When the (2-1-12) surface of TlBaIO6 (P312) is calculated with r2SCAN meta-GGA, the surface energy γ is 0.87 J/m².
When PdHF$_6$ (C2/m, no. 12) is calculated with HSE06 hybrid DFT, the computed E$_g$^dir is 1.86 eV.